First-principles data

[r2SCAN] AlNaCs₂P₂ (Ibam, #72): electronic contribution to the dielectric constant from r2SCAN = 5.71